Simulation summary

We ran r²SCAN+rVV10 on the (0001) surface of ZnGa3Ge2As3Te (P-3m1) and found that its surface energy is 0.20 J/m².

When CsRb3Sn4I12 (Im-3) is calculated with r²SCAN+rVV10, the calculated band gap is 0.78 eV.

When the (001) surface of Ni9Au2O13 (Cm) (slab: large) is calculated with r2SCAN, the adsorption energy of H2O by r2SCAN is -1.40 eV, the adsorption energy of NH3 by r2SCAN is -2.03 eV and the adsorption energy of H2O less that of NH3 by r2SCAN is 0.63 eV.

When W2Co3Ru3 (P-6m2) is calculated with r2SCAN, the net moment is 0.00 μB per atom.

When Au3Cu2 (P4132, No. 213) is calculated with r2SCAN, the energy of formation is -0.02 eV per atom.

When the AlPt5Pa(111) surface (P4/mmm, No. 123) is calculated with r2SCAN, the work function is 4.38 eV.

When HoIr2Si2 (P4/nmm) is calculated with r2SCAN, the share of the equilibrium shape on {001} is 6 %.

When Nb6Y3C8 (P-31m, No. 162) is calculated with r2SCAN, the calculated band gap is 0.00 eV.

When HfPtGa (P-62c) is calculated with r2SCAN, the calculated band gap is 0.00 eV.

When AlGa3As4 (I-42m, No. 121) is calculated with r2SCAN, the calculated band gap is 1.31 eV. As measured, Ga0.75Al0.25As (alloy, F-43m) has a band gap of 1.81 eV (film, 300 K, direct, reflectivity).

When Ta17SbN30 (Amm2) is calculated with r2SCAN, the net moment is 0.00 μB per atom.

When InCa3TlTe4 (P-3m1, No. 164) is calculated with r2SCAN, the density is 5.25 g/cm³, the energy above competing phases is 24 meV/atom and the cohesive energy is 3.58 eV/atom.

We ran r2SCAN on the Au2Pd(101) surface (Immm, No. 71) and found that its surface energy is 1.08 J/m².

We ran r2SCAN on an interstitial hydrogen atom in WTiC2 (I41/amd, No. 141) (remark: in a cell of 16 atoms) and found that its binding energy of one added H atom is -1.69 eV and its volume that one added H atom takes up is 4.2 Å³.

When NbSnS2 (R-3m, No. 166) is calculated with r²SCAN+rVV10, the energy of formation is -0.94 eV per atom.

When TaMg2Na3O6 (C2/m, No. 12) is calculated with r2SCAN, the volume is 10.9 Å³ per atom.